Calculated properties

r²SCAN on a learned potential's geometries run on an extra H atom in amorphous W4N, mean over cells (remark: a learned potential made the glass) finished: mean jump length along the easiest percolating path = 1.4 angstrom